The vacancy-oxygen pair ($\mathrm{V_{Al}}$–$\mathrm{O_{N}}$) in wurtzite AlN [P6$_3$mc] (charge +1, spin 3/2, about Cs symmetry, nucleus: N with 4 Al at 1.89 Å, 2.87 Å from the atom with the most spin, mean of 2 alike) was studied in PBEsol on HSE06 geometries (remark: a state with opposed spins is lower; the ground state is unsure), where its isotropic hyperfine parameter A$_{iso}$ of ¹⁴N equals 0.96 MHz, its axial part b of the ¹⁴N hyperfine interaction (A∥ = a$_{iso}$ + 2b) equals 1.11 MHz, its ¹⁴N nuclear quadrupole coupling constant equals 0.31 MHz and its Voronoi atomic spin population ρ equals 0.062 electrons.